DFT results

AlGa3P4 (P-43m), -1.5% biaxial strain in the (001) plane
functional: GFN1-xTB (tight binding)
energy relative to the unstrained cell: 3.402 meV/atom
mean in-plane stress, positive in tension: -1.678 GPa

monoclinic HfSnGe4Si2O16 (Cm, #8), under biaxial strain of -3% in the (100) plane, other dimensions fixed
functional: r²SCAN
energy relative to the unstrained cell: 43.30 meV/atom
mean in-plane stress, positive in tension: -24.82 GPa

Hf2ZrS4Se2, 2D sheet, +3.2% uniaxial strain along the shortest lattice vector
functional: r²SCAN
energy relative to the unstrained cell: 9.327 meV/atom
uniaxial stress, positive in tension: 2.351 N/m

hexagonal H2CdO2, under biaxial strain of +1% in the (0001) plane, other dimensions fixed
functional: r²SCAN+D3(BJ)
energy relative to the unstrained cell: 0.727 meV/atom
mean in-plane stress, positive in tension: 1.750 GPa